Relaxed structures from a DFT study of the etch step *NbCl3 + *Cl → NbCl4(g) (the Nb is an adatom, and takes Cl from the terrace) on Nb(110) with 3.3 Cl per nm² on its terrace

They can include metastable forms and reference structures, such as a clean host or a free molecule. Learned potentials proposed many of the starting structures, and made any amorphous part.

A slab (Cl3Nb64), relaxed in r2SCAN+rVV10 with the first 32 atoms held:
67
Lattice="11.4108 0 0 -3.8036 10.7582 0 0 0 22.5" pbc="T T F"
Nb 0.951 1.345 6
Nb 3.804 1.345 6
Nb 6.656 1.345 6
Nb 9.509 1.345 6
Nb 0 4.034 6
Nb 2.853 4.034 6
Nb 5.705 4.034 6
Nb 8.558 4.034 6
Nb -0.951 6.724 6
Nb 1.902 6.724 6
Nb 4.755 6.724 6
Nb 7.607 6.724 6
Nb -1.902 9.413 6
Nb 0.951 9.413 6
Nb 3.804 9.413 6
Nb 6.656 9.413 6
Nb 0 0 8.329
Nb 2.853 0 8.329
Nb 5.705 0 8.329
Nb 8.558 0 8.329
Nb -0.951 2.69 8.329
Nb 1.902 2.69 8.329
Nb 4.755 2.69 8.329
Nb 7.607 2.69 8.329
Nb -1.902 5.379 8.329
Nb 0.951 5.379 8.329
Nb 3.804 5.379 8.329
Nb 6.656 5.379 8.329
Nb -2.853 8.069 8.329
Nb 0 8.069 8.329
Nb 2.853 8.069 8.329
Nb 5.705 8.069 8.329
Nb 6.654 1.369 10.638
Nb 0.01 4.041 10.607
Nb 2.847 4.041 10.643
Nb 5.698 4.046 10.632
Nb -0.94 6.693 10.617
Nb 4.755 6.716 10.623
Nb 3.785 1.347 10.667
Nb 9.504 1.335 10.712
Nb 0.937 1.359 10.651
Nb 8.555 4.024 10.674
Nb 1.91 6.729 10.653
Nb 7.621 6.725 10.664
Nb -1.89 9.407 10.693
Nb 0.956 9.416 10.696
Nb 3.799 9.4 10.656
Nb 6.662 9.422 10.727
Nb 2.813 0.021 12.92
Nb 5.748 0.075 12.927
Nb -0.911 2.746 12.942
Nb 1.853 2.702 12.894
Nb 4.718 2.737 12.859
Nb 7.521 2.708 12.941
Nb -1.859 5.364 12.869
Nb 0.968 5.358 12.88
Nb 3.813 5.412 12.892
Nb 6.643 5.376 12.852
Nb -2.759 8.005 12.916
Nb -0.007 7.976 12.943
Nb 2.922 8.029 12.908
Nb 0.083 0.048 12.992
Nb 5.666 8.03 12.954
Nb 4.652 10.726 12.958
Cl 9.154 1.609 14.783
Cl 7.124 9.074 14.792
Cl 0.658 9.617 14.756
